Computed values

Compound & Space group & Functional & Heat of formation [eV per atom] \\
\hline
anti-CdI2-type Ti2O & P-3m1 & DFT (LDA) & -2.09 \\
SrNiP$_2$O$_7$ & P2$_1$/c & r2SCAN+U & -2.62 \\